Within HSE, La_{C} in silicon carbodiimide nitride (Si₂CN₄) (Aea2) is found to have a distance from the La atom to its nearest neighbour, N (charge +3) of 2.44 Å, a displacement of the La atom from the lattice site (charge +3) of 2.24 Å, a distance from the La atom to its nearest neighbour, N (charge +2) of 2.30 Å, a displacement of the La atom from the lattice site (charge +2) of 2.48 Å, a distance from the La atom to its nearest neighbour, N (charge +1) of 2.24 Å and a displacement of the La atom from the lattice site (charge +1) of 1.98 Å.